Q: What does r²SCAN + SOC give for mobile electrons in orthorhombic lanthanum tantalum oxynitride (LaTaON₂) in Fmmm, #69 (remark: The undoped crystal's own electrons and holes change the coefficient by 10 μV/K or more up to 10¹⁸ per cm³ at 900 K, and the second set's often at heavier doping and lower temperature too. Those values hang on the gap, and on giving electrons and holes the same relaxation time. r2SCAN usually makes a gap too narrow. HSE06 gives these bands a gap of 1.60 eV)?
A: The highest power factor normalised by the relaxation time at 300 K is 20 ×10¹⁰ W/(m K² s), the highest power factor normalised by the relaxation time at 600 K is 45 ×10¹⁰ W/(m K² s) and the highest power factor normalised by the relaxation time at 900 K is 74 ×10¹⁰ W/(m K² s).

Q: What does r2SCAN give for GaAl2N3 in Cm?
A: The average frequency weighted by the Ga partial VDOS is 247 cm-1, the average frequency weighted by the Al partial VDOS is 433 cm-1 and the average frequency weighted by the N partial VDOS is 617 cm-1.

Task: estimate the r2SCAN result for orthorhombic gadolinium scandium oxide (GdScO₃) in Pnma, #62.
Answer: gravimetric heat capacity (T = 300 K) 0.404 kJ/(kg K)

Task: estimate the r2SCAN result for C54 titanium digermanide.
Answer: pressure dependence ∂ν_i/∂P of the highest-frequency vibration 4.2 cm-1/GPa, Gruneisen parameter of the highest phonon mode 1.61, minimum mode Grüneisen parameter for frequencies at or above 50 cm-1 0.8 and K_0 119 GPa